## SiH2I2* → SiHI2* + H* on Cl-precovered, Si-terminated tetragonal MoSi2(112) (8.1 Cl/nm²), periodic surface cell of 1.24 square nanometres
harmonic transition-state theory on r²SCAN+rVV10//rev-vdW-DF2 results
remark: the same calculation in rev-vdW-DF2 missed its lab check on clean surfaces' barriers; the surface itself rearranges; the layer has a lower arrangement that the search missed; the layer rearranges into a higher form than its reference, and a lower one may exist; may include a further rebuilding of the surface
log10 of the forward rate constant in s⁻¹ (200 °C): -12.7
log10 of the forward rate constant in s⁻¹ (300 °C): -8.4
log10 of the forward rate constant in s⁻¹ (400 °C): -5.3

## reaction of Al(N(CH3)2)2* with NiCl2* to form Al(N(CH3)2)2Cl* and NiCl* on Al-terminated Ni2Al3(10-11)
harmonic transition-state theory on optB88-vdW//rev-vdW-DF2 results
remark: the same calculation in rev-vdW-DF2 missed its lab check on barriers
log10 of the forward rate constant in s⁻¹ (200 °C, per site at unit coverages): 6.7
log10 of the forward rate constant in s⁻¹ (300 °C, per site at unit coverages): 7.7
log10 of the forward rate constant in s⁻¹ (400 °C, per site at unit coverages): 8.4
log10 of the backward rate constant in s⁻¹ (300 °C, per site at unit coverages): 2.3

## the reaction cyclo[C(CHC)CHCHCHCH]* → cyclo[C(CC)CHCHCHCH]* + H* on Al/Ru-terminated RuAl(110)
harmonic transition-state theory on rev-vdW-DF2 results
remark: this method missed its lab check on barriers
log10 of the forward rate constant in s⁻¹ (200 °C): 6.2
log10 of the forward rate constant in s⁻¹ (300 °C): 7.4
log10 of the forward rate constant in s⁻¹ (400 °C): 8.3
log10 of the backward rate constant in s⁻¹ (300 °C, per site at unit coverages): 7.2

## elementary step RhCl3* → RhCl2* + Cl* on RhAl(110) (Al/Rh termination, H precoverage 11.9 nm⁻²), periodic surface cell of 1.01 square nanometres
harmonic transition-state theory on rev-vdW-DF2 results
remark: this method missed its lab check on clean surfaces' barriers; it may split as it lands; may be too fast, as any rise to the separated fragments isn't counted
log10 of the forward rate constant in s⁻¹ (200 °C): 6.9
log10 of the forward rate constant in s⁻¹ (300 °C): 8.0
log10 of the forward rate constant in s⁻¹ (400 °C): 8.7

## surface Al(CH3)3 splitting into Al(CH3)2 and CH3, all adsorbed, on Al/Sc-terminated Al3Sc(111) precovered with 7.7 Br per nm², periodic surface cell of 1.16 square nanometres
harmonic transition-state theory on rev-vdW-DF2 results
remark: this method missed its lab check on clean surfaces' barriers; may be too fast, as any rise to the separated fragments isn't counted
log10 of the forward rate constant in s⁻¹ (200 °C): -8.7
log10 of the forward rate constant in s⁻¹ (300 °C): -5.5
log10 of the forward rate constant in s⁻¹ (400 °C): -3.3
log10 of the reaction probability per collision from the gas (300 °C, if the layer doesn't block it): -18.0

## CH3CH2CH2(ads) → CH3CHCH2(ads) + H(ads) on Ti5Si3(0001) with mixed Si/Ti termination
harmonic transition-state theory on r²SCAN+rVV10//rev-vdW-DF2 results
remark: the same calculation in rev-vdW-DF2 missed its lab check on barriers; run without spin, with rev-vdW-DF2's change with spin added; the program warned about an electronic state
log10 of the forward rate constant in s⁻¹ (200 °C): 4.9
log10 of the forward rate constant in s⁻¹ (300 °C): 6.3
log10 of the forward rate constant in s⁻¹ (400 °C): 7.3
log10 of the backward rate constant in s⁻¹ (300 °C, per site at unit coverages): -1.4

## dissociation of SiH3Cl* into SiH2Cl* and H* on the Si-terminated NbSi2(10-12) surface precovered with 13.7 Si atoms/nm², periodic surface cell of 1.53 square nanometres
harmonic transition-state theory on rev-vdW-DF2 results
remark: this method missed its lab check on clean surfaces' barriers; the layer has a lower arrangement that the search missed
log10 of the forward rate constant in s⁻¹ (200 °C): 6.7
log10 of the forward rate constant in s⁻¹ (300 °C): 7.5
log10 of the forward rate constant in s⁻¹ (400 °C): 8.0
log10 of the reaction probability per collision from the gas (300 °C): -4.3

## the reaction HCHO* → CH2* + O* on Ru(0001) precovered with 1.3 hfac per nm², 1.59 nm² cell, hfac: hexafluoroacetylacetonate
harmonic transition-state theory on optB88-vdW//rev-vdW-DF2 results
remark: the same calculation in rev-vdW-DF2 missed its lab check on clean surfaces' barriers
log10 of the forward rate constant in s⁻¹ (200 °C): 4.0
log10 of the forward rate constant in s⁻¹ (300 °C): 5.6
log10 of the forward rate constant in s⁻¹ (400 °C): 6.8
log10 of the backward rate constant in s⁻¹ (300 °C, per site at unit coverages): -5.3

## reaction W(C6H6)* → W(cyclo[CCHCHCHCHCH])* + H* on W(110)
harmonic transition-state theory on RPBE//rev-vdW-DF2 results
remark: an adsorbate's ring lies on the surface, and has nearly left its metal
log10 of the forward rate constant in s⁻¹ (200 °C): 5.3
log10 of the forward rate constant in s⁻¹ (300 °C): 6.8
log10 of the forward rate constant in s⁻¹ (400 °C): 7.8
log10 of the backward rate constant in s⁻¹ (300 °C, per site at unit coverages): 1.1

## Ir(acac)(CO)2_ad → Ir(CH3C(O)CC(CH3)O)(CO)2_ad + H_ad on iridium (111) bearing 7.4 preadsorbed O per nm², 1.61 nm² cell, acac: acetylacetonate
harmonic transition-state theory on RPBE//rev-vdW-DF2 results
remark: the barrier may be far too high, as the path may not begin at the reactant's lowest pose; may be too fast, as any rise to the separated fragments isn't counted; the reactant is unbound in this method, so this means little
log10 of the forward rate constant in s⁻¹ (200 °C): -9.7
log10 of the forward rate constant in s⁻¹ (300 °C): -5.8
log10 of the forward rate constant in s⁻¹ (400 °C): -3.1

## surface reaction SiH2I2* → SiHI2* + H* over PtSi(011), Si-terminated, axes b < a < c, with a preadsorbed Si density of 15.8 per nm², periodic surface cell of 1.58 square nanometres
harmonic transition-state theory on r²SCAN+rVV10//rev-vdW-DF2 results
remark: the same calculation in rev-vdW-DF2 missed its lab check on clean surfaces' barriers; the search may have missed a lower arrangement of the layer
log10 of the forward rate constant in s⁻¹ (200 °C): 7.9
log10 of the forward rate constant in s⁻¹ (300 °C): 8.7
log10 of the forward rate constant in s⁻¹ (400 °C): 9.3
log10 of the reaction probability per collision from the gas (300 °C): -3.0

## surface reaction CH3OH_ads → CH3_ads + OH_ads on Mo(110) with an O precoverage of 10.7 × 10¹⁴ atoms/cm², periodic surface cell of 1.12 square nanometres
harmonic transition-state theory on RPBE//rev-vdW-DF2 results
remark: the layer has a lower arrangement that the search missed
log10 of the forward rate constant in s⁻¹ (200 °C): 0.1
log10 of the forward rate constant in s⁻¹ (300 °C): 2.5
log10 of the forward rate constant in s⁻¹ (400 °C): 4.2
log10 of the backward rate constant in s⁻¹ (300 °C, per site at unit coverages): -6.2
log10 of the reaction probability per collision from the gas (300 °C, if the layer doesn't block it): -12.4